interstitial Rh in amorphous Ga₂O₃, E_F − E_VBM = E_g/2 by DD-PBE0 on r2SCAN geometries (remark: not checked against measurements; a learned potential made the glass) → most stable charge state 2 e